{"formula": "In4Te2SeS", "sg": "P3m1", "xc": "PBE+D3(BJ)", "ΔE_f [eV atom⁻¹]": -0.37}
{"formula": "LaBiAl2O6", "sg": "P-3m1", "xc": "DFT (PBEsol)", "remark": "doubtful: it includes the strain energy of another functional's geometry", "ΔE_f [eV atom⁻¹]": -2.52}
{"formula": "WSiC2", "sg": "P63mc", "xc": "DFT (PBEsol)", "remark": "doubtful: it includes the strain energy of another functional's geometry", "ΔE_f [eV atom⁻¹]": 0.31}
{"formula": "FeGa2", "sg": "P4/mmm", "xc": "DFT (PBE)", "ΔE_f [eV atom⁻¹]": -0.10}
{"formula": "AuBiH4", "sg": "Cmmm", "xc": "SevenNet-0 (machine-learned potential)", "remark": "doubtful: it includes the strain energy of another functional's geometry", "ΔE_f [eV atom⁻¹]": 0.39}
{"formula": "Ge2Si", "sg": "C2/m", "xc": "DFT (PBE)", "ΔE_f [eV atom⁻¹]": 0.01}
{"formula": "Sn2GeSi", "sg": "P3m1", "xc": "RPBE", "ΔE_f [eV atom⁻¹]": 0.11}
{"formula": "PbAl2TiO6", "sg": "R32", "xc": "TPSS", "remark": "doubtful: it includes the strain energy of another functional's geometry", "ΔE_f [eV atom⁻¹]": -2.45}
{"formula": "YScInN3", "sg": "Imm2", "xc": "DFT (PBEsol)", "ΔE_f [eV atom⁻¹]": -1.23}
{"formula": "CdInGaSe4", "sg": "P222", "xc": "r2SCAN+rVV10", "remark": "doubtful: it includes the strain energy of another functional's geometry", "ΔE_f [eV atom⁻¹]": -0.70}
{"formula": "PtCo2NiSi8", "sg": "R3m", "xc": "DFT (PBE)", "ΔE_f [eV atom⁻¹]": -0.43}
{"formula": "Al5PAs3Sb", "sg": "Cm", "xc": "PBE+D3(BJ)", "ΔE_f [eV atom⁻¹]": -0.38}